DFT results

LAK on r²SCAN geometries gives an In atom (bonded to 6 O at 2.12 to 2.40 Å) in a-InGaZnO₄ at a low density of 5.24 g/cm³ (pristine, quenched model 2) (remark: such values missed their lab check, which had only other elements; a learned potential made the glass) a ¹¹⁵In NQCC (C_Q) of 227 MHz. r²SCAN predicts that an In atom (with a share of the trapped electrons; neighbours O at 2.19, 2.19 and 2.23 Å; H at 2.33 Å; nearest metal In at 3.02 Å; 2.1 Å from the defect) at an O vacancy holding one H (charge -1; as H on metal; the missing O was bonded to 2 In, 1 Ga and 1 Zn; nearest metals Zn at 1.9 Å, Ga at 2.0 Å, In at 2.1 Å, In at 2.4 Å and Ga at 3.4 Å) in a-InGaZnO (In:Ga:Zn = 3:1:2) (remark: such values missed their lab check, which had only other elements; a learned potential made the glass; it may ionize in a larger cell; metals trap two of the electrons, and in HSE06 such forms are almost never as stable as charge +1; the sign means little, as η is near 1) has a ¹¹⁵In NQCC (C_Q) of -156 MHz and an asymmetry parameter η of the electric field gradient tensor of 0.88. r²SCAN gives an In atom (bonded to 6 O; 3.22 Å from the defect) at interstitial H (charge +1; as a hydroxyl; nearest metals In at 2.7 Å, In at 2.7 Å, In at 2.8 Å, In at 3.2 Å and Ga at 3.4 Å) in a-InGaZnO (In:Ga:Zn = 2:1:1) (remark: such values missed their lab check, which had only other elements; a learned potential made the glass; the sign means little, as η is near 1) a ¹¹⁵In NQCC (C_Q) of -298 MHz and an asymmetry parameter η of the electric field gradient tensor of 1.